Computed values

| formula | case | theory | remark | result |
|---|---|---|---|---|
| In-doped Σ19(331)[1-10] symmetric tilt GB of fcc Cu | substituting for Cu on the boundary plane, one solute atom per 1.11 nm² | r2SCAN | this method missed its lab check | segregation energy relative to a substitutional site in bulk Cu (negative = favorable segregation) -0.47 eV |
| Bi at the Cu(111)/Al-terminated wurtzite AlN(0001) coincidence interface | one solute atom per 0.72 nm², matched at 13:9 surface cells, rotated by 13.9°, AlN strained by -2.2% and -2.2% | PBEsol | not checked against measurements; an idealized interface, with no sites tried inside the AlN | minimum segregation energy over all sites, relative to a substitutional site in bulk Cu (negative if bound) -0.76 eV |
| F at the metal/ceramic-type coincidence boundary joining Cu(111) to the Si-terminated (111) face of 3C-SiC | substituting on the most compressed Cu site, one solute atom per 0.72 nm², matched at 13:9 surface cells, rotated by 13.9°, SiC strained by -1.4% and -1.4% | r2SCAN | not checked against measurements; an idealized interface, with no sites tried inside the SiC | segregation energy relative to a substitutional site in bulk Cu (negative = favorable segregation) -0.15 eV |
| F segregated to the coincidence interface between Cu(001) and TiN(001) | one solute atom per 0.83 nm², matched at 13:9 surface cells, rotated by 33.7°, TiN strained by 1.5% and 1.5% | r2SCAN | not checked against measurements; an idealized interface, with no sites tried inside the TiN | minimum segregation energy over all sites, relative to a substitutional site in bulk Cu (negative if bound) -2.18 eV |